DFT (PBE) gives cubic K2TeBr6 (space group Fm-3m) a mh* (harmonic average over directions) of 1.733 mₑ.

DFT (PBEsol) predicts that GaAlAsSb (space group Pmm2) has a B0 of 60 GPa.

DFT (PBE) gives HfNbC2 (space group R-3m) a cell volume per atom of 11.9 Å^3/atom.

HSE06@PBE gives HfSiC2 (space group R3m) (+2% biaxial strain in the (0001) plane, other dimensions held) a computed E_gap of 2.11 eV.

optB88-vdW gives ordered In0.5Al0.5P (space group P3m1) an electron band mass of 0.39 mₑ.

DFT (LDA) gives KHF2 (space group I4/mcm) (+1.2% biaxial strain in the (110) plane) an out-of-plane strain normal to (110) of -0.786 %.

DFT (LDA) predicts that GaSb (space group R-3m) (at 2 GPa) has an average DOS within approximately ±0.2 eV of the Fermi level of 0.519 states/eV per atom and a mean magnitude of the group velocity on the Fermi surface of 12.57 10⁵ m/s.

MEAM (force field) predicts that Fe6Co (space group C2/m) (-1.5% uniaxial strain along [001]) has a cell volume per atom of 11.6 Å^3/atom.

optB88-vdW gives MnFeCo3Pd3 (space group Pmmm) (+1.5% shear strain between [100] and [001]) an average DOS within approximately ±0.2 eV of the Fermi level of 1.181 states/eV per atom, a spin polarisation near the Fermi level of -13.95 % and a maximum site-projected spin moment of 2.909 μ_B.

SevenNet-l3i5 (machine-learned potential) predicts that SnZrS3 (space group R3m) has an E_form of -0.99 eV/atom.

DFT (PBE) gives Zn2Hg2S3Se (space group Pmm2) (-0.8% uniaxial strain along [100]) a strain energy of 0.363 meV/atom and a σ_uniaxial (tensile > 0) of -0.478 GPa.

GLLB-SC gives a sheet of WMoTe4 (+1.2% biaxial strain in its plane) a computed direct gap Eg,dir of 1.354 eV.